Simulation summary

ZnScZr2 (P4mm) by AM05 → calculated VBM–CBM gap 0.00 eV
Zr$_{2}$InB$_{2}$ (No. 65) by GGA-PBEsol → calculated VBM–CBM gap 0.00 eV
ilmenite magnesium titanium trioxide by mBJ → calculated VBM–CBM gap 4.56 eV; vs lab value: band gap = 3.7 eV (geikielite)
HgZnTe$_{2}$ (No. 115), biaxially strained by +3% in the (001) plane, cell otherwise fixed by HSE → calculated VBM–CBM gap 0.71 eV
LaScS$_{2}$ (No. 166) by HSE → calculated VBM–CBM gap 0.00 eV
In$_{5}$NP$_{2}$As$_{2}$ (No. 160), ε$_{biax}$ = -1.6% in the (0001) plane by HSE → calculated VBM–CBM gap 0.00 eV
TiZr$_{3}$ (No. 123), lattice fixed to that of TiTa$_{3}$ by N12-SX → calculated VBM–CBM gap 0.00 eV; vs lab value: unstrained Ti0.25Zr0.75 (alloy, α (hcp), P63/mmc): band gap = 0 eV (a metal, no gap)
Ba$_{2}$Ca$_{2}$Au$_{4}$AsP$_{3}$ (No. 8) by HSE → calculated VBM–CBM gap 0.00 eV